SiO2 (amorphous, OH coverage 4.1 nm⁻²), reaction O-H* + O-Ti(C5Me5)(OMe)2* → (O)2Ti(C5Me5)(OMe)* + MeOH (later ligand exchange; following O-H* + Ti(C5Me5)(OMe)3 → O-Ti(C5Me5)(OMe)2* + MeOH; the grafted Ti is bonded to one O of the surface), 1.45 nm² cell
functional: HSE06-D3(BJ)//r2SCAN+rVV10
remark: not checked against measurements; may be largely strain; one patch of a glass that a learned potential made
E(separated products) − E(initial state): 0.98 eV
reaction energy to the adsorbed products, before desorption: 1.03 eV
gaseous product desorption energy: -0.05 eV

Ta(HI)(NH)I4* → Ta(NH)I4* + HI* on TaN(10-11) (ε phase, N-term.)
functional: rev-vdW-DF2
remark: further bonds break past the saddle
zero-point energy contribution to the forward activation barrier: 0.00 eV

fluorinated monoclinic HfO2(-111), with 18.3 F per nm², reaction Hf* + 4 F* + 2 NH3(g) → Hf vacancy + HfF2(NH2)2(g) + 2 HF(g) at a top Hf atom (originally bonded to 6 F; already out on the surface, 6.3 Å from its lattice site), in a rebuilt form of the surface, 1.31 nm² cell
functional: ωB97M-V//r2SCAN+rVV10
remark: r2SCAN+rVV10 missed its lab check on which materials etch; the surface has many rebuilt forms, and lower ones may exist; the surface is metastable, as it has a lower form
net reaction energy per atom removed: 4.90 eV

a free-standing (101) film of 5 cation layers cut from tetragonal (P42/nmc) HfO2, indexed on a 3.6 × 3.6 × 5.2 Å cell, with 1 × (O replaced by 2 Cl) on each face per 45 Å² cell
functional: PBEsol on r2SCAN+rVV10 geometries
remark: not checked against measurements; the bare film is only metastable
substitution energy per O replaced with 2 Cl, relative to the clean slab, with HCl as reactant and H2O as by-product (negative if exothermic): -2.017 eV

clean Al(111), Co atom (in C5H5Co; bonded to 5 C, and to 4 Al of the surface) of the adsorbed product of the step CoCp2 → Co(C5H5)* + C5H5*, coverage 0.91 per nm²
functional: r2SCAN ΔSCF on r2SCAN+rVV10 geometries
remark: its lab check passed, but had no case like this; its calibration, in a metal, may not carry over; the product may have lower forms; less sure for a transition metal in a compound
Co 2p3/2 core-level binding energy (CLBE, Fermi-level reference, aligned to one measured peak): 778.49 eV

gaseous Cu(CO), name: carbonylcopper
functional: G0W0@ωB97X-D3(BJ)//ωB97X-D3(BJ)
remark: not checked against measurements
ionization energy of occupied level 7, counted from the highest, degenerate levels grouped: 16.6 eV
ionization energy of occupied level 8, counted from the highest, degenerate levels grouped: 19.6 eV
ionization energy of occupied level 9, counted from the highest, degenerate levels grouped: 35.7 eV

HfO2 with the monoclinic P21/c structure, Lu acceptors on 6.25% of the cation sublattice, O-site vacancies (1.56%) providing charge compensation, clamped to the polar phase's (001) plane at -2% biaxial strain, in its own lowest orientation, one quasi-random Hf30Lu2O63 cell
functional: LDA
remark: not checked against measurements
⟨ε^S⟩, static relative permittivity: 16.4
static ε^S33 in the film frame, long axis along the normal and twofold axis in the plane: 14.2
average ion-clamped dielectric constant ε∞: 4.97
lowest principal clamped static permittivity ε^S: 13.9
intermediate principal static κ at fixed strain: 17.2
largest principal low-frequency dielectric constant, clamped (fixed strain): 18.1

single Co adatom on the Ru(0001) surface whose outermost layer is one-quarter Mg
functional: transition-state theory on r2SCAN+rVV10 with PBEsol's prefactor
remark: not checked against measurements; the slab's magnetism may be an artefact; the added element's arrangement is assumed; the prefactor is assumed, and may be tenfold off
rate per path of the adatom exchange mechanism with a surface-layer atom at 25 °C: 3.6e-21 s⁻¹
rate per path of the adatom exchange mechanism with a surface-layer atom at 100 °C: 1.7e-14 s⁻¹
rate per path of the adatom exchange mechanism with a surface-layer atom at 250 °C: 6.7e-07 s⁻¹
rate per path of the adatom exchange mechanism with a surface-layer atom at 400 °C: 0.011 s⁻¹